r2SCAN run on amorphous phase of In-Ga-Zn-O with 2:3:1 cation stoichiometry, O atom (neighbours Ga at 1.86 Å (which has 4 O), In at 2.04 Å (5 O), In at 2.31 Å (5 O); 1.98 Å from the defect) at an O vacancy (charge +2; the missing O was bonded to 1 In and 2 Ga; nearest metals Ga at 2.2 Å, In at 2.2 Å, Ga at 2.8 Å, Zn at 3.0 Å and In at 3.1 Å) (remark: such values missed their lab check; a learned potential made the glass) finished: NQCC C_Q for ¹⁷O = 6.73 MHz, quadrupolar asymmetry parameter ηQ = 0.12
LAK on r2SCAN geometries run on amorphous In-Ga-Zn oxide (In:Ga:Zn = 1:3:6), O atom (bonded to 1 In, 1 Ga and 1 Zn; 3.73 Å from the defect) at an O vacancy with one H 2.9 Å away (charge -1; as H on metal; the missing O was bonded to 1 Ga and 2 Zn; the metals nearest to the vacant site are Ga at 1.5 Å, Zn at 1.7 Å, Zn at 1.8 Å, Zn at 2.7 Å and Ga at 3.3 Å) (remark: such values missed their lab check; a learned potential made the glass; metals trap two of the electrons, and in HSE06 such forms are almost never as stable as charge +1) finished: NQCC C_Q for ¹⁷O = 4.50 MHz
LAK on r2SCAN geometries run on amorphous Ga-Zn oxide (Ga:Zn = 5:1), O atom (bonded to 3 Ga; 2.46 Å from the defect) at an O vacancy (charge 0; the missing O was bonded to 3 Ga; nearest metals Ga at 1.5 Å, Ga at 1.7 Å, Ga at 2.9 Å, Ga at 3.0 Å and Zn at 3.5 Å) (remark: such values missed their lab check; a learned potential made the glass) finished: NQCC C_Q for ¹⁷O = 5.41 MHz
r2SCAN run on amorphous phase of In-Ga-Zn-O with 2:1:2 cation stoichiometry, O atom (bonded to 3 In; 3.60 Å from the defect) at two interstitial H from a split H2 (charge 0; as one H on metal and a hydroxyl; the metals nearest to either H are Zn at 1.6 Å, In at 2.7 Å, In at 2.8 Å, Zn at 2.8 Å and In at 3.1 Å) (remark: such values missed their lab check; a learned potential made the glass) finished: NQCC C_Q for ¹⁷O = 3.07 MHz, quadrupolar asymmetry parameter ηQ = 0.02
LAK on r2SCAN geometries run on a-InZnO (In:Zn = 2:1), O atom (bonded to 1 In and 2 Zn; to 2 In and 2 Zn without the defect; 3.48 Å from the defect) at an O vacancy (charge 0; the missing O was bonded to 3 In and 1 Zn; nearest metals In at 1.6 Å, Zn at 1.8 Å, In at 2.0 Å, In at 2.9 Å and In at 3.7 Å) (remark: such values missed their lab check; a learned potential made the glass; includes a lasting rearrangement of the glass) finished: NQCC C_Q for ¹⁷O = 3.37 MHz
HSE06 on r2SCAN geometries run on a-InZnO (In:Zn = 1:3), O atom (bonded to 2 In and 1 Zn; to 2 In and 2 Zn without the defect; 3.33 Å from the defect) at interstitial H (charge +1; as a hydroxyl; nearest metals Zn at 2.4 Å, In at 2.5 Å, Zn at 2.5 Å, In at 2.6 Å and Zn at 3.0 Å) (remark: such values missed their lab check; a learned potential made the glass) finished: NQCC C_Q for ¹⁷O = 3.00 MHz
LAK on r2SCAN geometries run on amorphous phase of In-Ga-Zn-O with 4:2:3 cation stoichiometry, O atom (bonded to 3 In and 1 Zn; 2.62 Å from the defect) at an O vacancy holding one H (charge -1; as H on metal; the missing O was bonded to 2 In and 1 Ga; nearest metals In at 1.8 Å, In at 1.8 Å, Ga at 2.1 Å, In at 3.1 Å and Ga at 3.2 Å) (remark: such values missed their lab check; a learned potential made the glass; it may ionize in a larger cell; metals trap two of the electrons, and in HSE06 such forms are almost never as stable as charge +1) finished: NQCC C_Q for ¹⁷O = -1.54 MHz
r2SCAN with semicore states run on In2O3 in the amorphous phase, O atom (bonded to 4 In at 2.15 to 2.28 Å), sample 6, generated by quenching, no defect introduced (remark: such values missed their lab check; a learned potential made the glass) finished: NQCC C_Q for ¹⁷O = 2.21 MHz
LAK on r2SCAN geometries run on a-InGaO (In:Ga = 2:1), O atom (bonded to 1 In and 2 Ga at 1.84 to 2.13 Å), sample 6, generated by quenching, no defect introduced (remark: such values missed their lab check; a learned potential made the glass) finished: NQCC C_Q for ¹⁷O = 5.44 MHz
r2SCAN with semicore states run on amorphous Ga-Zn oxide (Ga:Zn = 2:1), O atom (bonded to 3 Ga at 1.84 to 1.97 Å), defect-free, quenched sample 4 (remark: such values missed their lab check; a learned potential made the glass) finished: NQCC C_Q for ¹⁷O = 4.65 MHz
LAK on r2SCAN geometries run on a-InZnO (In:Zn = 1:2), O atom (bonded to 1 In and 3 Zn; 3.31 Å from the defect) at an O vacancy holding one H (charge +1; as H on metal; the missing O was bonded to 2 In and 2 Zn; nearest metals Zn at 1.9 Å, In at 2.3 Å, Zn at 2.6 Å, In at 2.7 Å and Zn at 3.1 Å) (remark: such values missed their lab check; a learned potential made the glass) finished: NQCC C_Q for ¹⁷O = -2.30 MHz
r2SCAN with semicore states run on a-InZnO (In:Zn = 1:5), O atom (bonded to 1 In and 3 Zn at 1.96 to 2.23 Å), sample 3, generated by quenching, no defect introduced (remark: such values missed their lab check; a learned potential made the glass) finished: NQCC C_Q for ¹⁷O = -2.81 MHz
r2SCAN run on a-InZnO (In:Zn = 5:1), O atom (bonded to 3 In and 1 Zn; 2.69 Å from the defect) at an O vacancy with one H 3.4 Å away (charge -1; as H on metal; the missing O was bonded to 3 In and 1 Zn; the metals nearest to the vacant site are In at 1.7 Å, In at 2.0 Å, In at 2.4 Å, In at 2.5 Å and Zn at 3.7 Å) (remark: such values missed their lab check; a learned potential made the glass; the structure isn't a minimum in HSE06; it may ionize in a larger cell; metals trap two of the electrons, and in HSE06 such forms are almost never as stable as charge +1) finished: NQCC C_Q for ¹⁷O = -1.80 MHz, quadrupolar asymmetry parameter ηQ = 0.78
r2SCAN run on a-GaZnO (Ga:Zn = 1:5), O atom (bonded to 1 Ga and 2 Zn; 3.92 Å from the defect) at interstitial H (charge +1; as a hydroxyl; nearest metals Zn at 2.3 Å, Zn at 2.3 Å, Zn at 2.5 Å, Zn at 2.6 Å and Zn at 2.6 Å) (remark: such values missed their lab check; a learned potential made the glass) finished: NQCC C_Q for ¹⁷O = 3.30 MHz, quadrupolar asymmetry parameter ηQ = 0.69
LAK on r2SCAN geometries run on a-InGaO (In:Ga = 3:1), O atom (bonded to 3 In and 1 Ga at 2.07 to 2.39 Å), sample 5, generated by quenching, no defect introduced (remark: such values missed their lab check; a learned potential made the glass; the sign means little, as η is near 1) finished: NQCC C_Q for ¹⁷O = 1.04 MHz
LAK on r2SCAN geometries run on amorphous phase of In-Ga-Zn-O with 1:4:1 cation stoichiometry, O atom (bonded to 3 Ga; 3.33 Å from the defect) at interstitial H (charge -1; as H on metal; nearest metals Ga at 1.6 Å, Ga at 1.8 Å, Zn at 2.8 Å, Ga at 3.1 Å and In at 3.2 Å) (remark: such values missed their lab check; a learned potential made the glass; usually not the lowest form at this charge) finished: NQCC C_Q for ¹⁷O = 4.99 MHz
LAK on r2SCAN geometries run on amorphous phase of In-Ga-Zn-O with 1:1:2 cation stoichiometry, O atom (bonded to 3 In and 1 Zn; 2.81 Å from the defect) at an O vacancy (charge +2; the missing O was bonded to 2 In and 2 Zn; nearest metals Zn at 2.3 Å, In at 2.3 Å, In at 2.4 Å, Zn at 2.9 Å and Zn at 3.2 Å) (remark: such values missed their lab check; a learned potential made the glass; includes a lasting rearrangement of the glass) finished: NQCC C_Q for ¹⁷O = 1.84 MHz
LAK on r2SCAN geometries run on amorphous In-Ga-Zn oxide (In:Ga:Zn = 3:1:1), O atom (bonded to 1 In and 2 Zn at 1.88 to 2.09 Å), defect-free, quenched sample 6 (remark: such values missed their lab check; a learned potential made the glass) finished: NQCC C_Q for ¹⁷O = 4.26 MHz
LAK on r2SCAN geometries run on a-InZnO (In:Zn = 1:1), O atom (bonded to 4 In; 3.97 Å from the defect) at an O vacancy with one H 2.3 Å away (charge -1; as H on metal; the missing O was bonded to 1 In and 3 Zn; the metals nearest to the vacant site are In at 1.9 Å, Zn at 2.0 Å, Zn at 2.2 Å, Zn at 2.2 Å and In at 3.0 Å) (remark: such values missed their lab check; a learned potential made the glass; it may ionize in a larger cell; metals trap two of the electrons, and in HSE06 such forms are almost never as stable as charge +1) finished: NQCC C_Q for ¹⁷O = 2.23 MHz
LAK on r2SCAN geometries run on amorphous phase of In-Ga-Zn-O with 3:2:1 cation stoichiometry, O atom (bonded to 2 In and 1 Ga; 2.48 Å from the defect) at an O vacancy holding two H (charge 0; as two H on metals; the missing O was bonded to 3 In and 1 Ga; nearest metals In at 2.1 Å, Ga at 2.2 Å, In at 2.4 Å, In at 2.4 Å and Ga at 3.7 Å) (remark: such values missed their lab check; a learned potential made the glass) finished: NQCC C_Q for ¹⁷O = 4.55 MHz
LAK on r2SCAN geometries run on amorphous phase of In-Ga-Zn-O with 3:1:2 cation stoichiometry, O atom (bonded to 3 In and 1 Zn; 3.94 Å from the defect) at interstitial H (charge -1; as a hydroxyl; nearest metals In at 2.5 Å, In at 2.6 Å, Zn at 2.6 Å, Zn at 2.7 Å and Zn at 2.7 Å) (remark: such values missed their lab check; a learned potential made the glass; metals trap two of the electrons, and in HSE06 such forms are almost never as stable as charge +1; includes a lasting rearrangement of the glass) finished: NQCC C_Q for ¹⁷O = -1.90 MHz
LAK on r2SCAN geometries run on amorphous InGaZnO4 with a low mass density of 5.24 g cm⁻³, O atom (bonded to 1 In and 3 Zn; 2.81 Å from the defect) at an O vacancy with one H 2.1 Å away (charge -1; as H on metal; the missing O was bonded to 2 Ga and 1 Zn; the metals nearest to the vacant site are Ga at 1.4 Å, Ga at 1.4 Å, Zn at 1.9 Å, Ga at 3.8 Å and In at 3.8 Å) (remark: such values missed their lab check; a learned potential made the glass; metals trap two of the electrons, and in HSE06 such forms are almost never as stable as charge +1) finished: NQCC C_Q for ¹⁷O = -0.91 MHz
LAK on r2SCAN geometries run on amorphous In-Ga-Zn oxide (In:Ga:Zn = 1:2:1), O atom (bonded to 1 In, 1 Ga and 2 Zn at 1.89 to 2.30 Å), defect-free, quenched sample 7 (remark: such values missed their lab check; a learned potential made the glass) finished: NQCC C_Q for ¹⁷O = -3.35 MHz
LAK on r2SCAN geometries run on amorphous phase of In-Ga-Zn-O with 2:1:3 cation stoichiometry, O atom (bonded to 1 In, 1 Ga and 1 Zn at 1.85 to 2.09 Å), sample 4, generated by quenching, no defect introduced (remark: such values missed their lab check; a learned potential made the glass) finished: NQCC C_Q for ¹⁷O = -5.53 MHz
r2SCAN with semicore states run on a-InGaO (In:Ga = 1:2), O atom (bonded to 1 In and 2 Ga at 1.84 to 2.11 Å) (the lower in coupling of 2 such), sample 7, generated by quenching, no defect introduced (remark: such values missed their lab check; a learned potential made the glass) finished: NQCC C_Q for ¹⁷O = 4.03 MHz
r2SCAN run on amorphous In-Ga-Zn oxide (In:Ga:Zn = 2:1:1), O atom (bonded to 2 In and 2 Zn; 3.71 Å from the defect) at two interstitial H from a split H2 (charge 0; as one H on metal and a hydroxyl; the metals nearest to either H are In at 1.7 Å, Zn at 2.5 Å, Ga at 2.6 Å, In at 2.6 Å and Ga at 3.0 Å) (remark: such values missed their lab check; a learned potential made the glass; the structure isn't a minimum in HSE06; the sign means little, as η is near 1) finished: NQCC C_Q for ¹⁷O = 3.50 MHz, quadrupolar asymmetry parameter ηQ = 1
r2SCAN with semicore states run on amorphous phase of In-Ga-Zn-O with 1:1:4 cation stoichiometry, O atom (bonded to 3 In and 1 Zn at 2.05 to 2.27 Å), sample 6, generated by quenching, no defect introduced (remark: such values missed their lab check; a learned potential made the glass) finished: NQCC C_Q for ¹⁷O = 1.93 MHz
r2SCAN run on a-GaZnO (Ga:Zn = 1:1), O atom (bonded to 2 Ga and 1 Zn; 2.53 Å from the defect) at interstitial H (charge +1; as a hydroxyl; nearest metals Zn at 2.3 Å, Ga at 2.3 Å, Zn at 2.4 Å, Ga at 2.6 Å and Ga at 2.6 Å) (remark: such values missed their lab check; a learned potential made the glass) finished: NQCC C_Q for ¹⁷O = 5.94 MHz, quadrupolar asymmetry parameter ηQ = 0.25
r2SCAN run on a-InGaO (In:Ga = 1:1), O atom (bonded to 1 In and 2 Ga; 3.65 Å from the defect) at an O vacancy holding one H (charge -1; as H on metal; the missing O was bonded to 4 In; nearest metals In at 2.0 Å, In at 2.1 Å, In at 2.3 Å, In at 2.4 Å and In at 3.8 Å) (remark: such values missed their lab check; a learned potential made the glass; it may ionize in a larger cell; metals trap two of the electrons, and in HSE06 such forms are almost never as stable as charge +1) finished: NQCC C_Q for ¹⁷O = 3.60 MHz, quadrupolar asymmetry parameter ηQ = 0.58
r2SCAN run on a-GaZnO (Ga:Zn = 1:2), O atom (bonded to 1 Ga and 2 Zn; to 2 Ga and 1 Zn without the defect; 3.77 Å from the defect) at interstitial H (charge -1; as a hydroxyl; nearest metals Zn at 2.2 Å, Zn at 2.4 Å, Zn at 2.5 Å, Zn at 2.6 Å and Zn at 2.7 Å) (remark: such values missed their lab check; a learned potential made the glass; metals trap two of the electrons, and in HSE06 such forms are almost never as stable as charge +1; includes a lasting rearrangement of the glass; the sign means little, as η is near 1) finished: NQCC C_Q for ¹⁷O = -4.71 MHz, quadrupolar asymmetry parameter ηQ = 0.91
HSE06 on r2SCAN geometries run on amorphous Ga2O3, O atom (bonded to 3 Ga; 2.42 Å from the defect) at an O vacancy (charge +2; the missing O was bonded to 3 Ga; nearest metals Ga at 2.1 Å, Ga at 2.1 Å, Ga at 2.2 Å, Ga at 3.1 Å and Ga at 3.1 Å) (remark: such values missed their lab check; a learned potential made the glass; the sign means little, as η is near 1) finished: NQCC C_Q for ¹⁷O = 5.27 MHz
LAK on r2SCAN geometries run on a-InGaO (In:Ga = 1:5), O atom (bonded to 4 Ga at 1.86 to 2.07 Å), sample 6, generated by quenching, no defect introduced (remark: such values missed their lab check; a learned potential made the glass) finished: NQCC C_Q for ¹⁷O = -2.51 MHz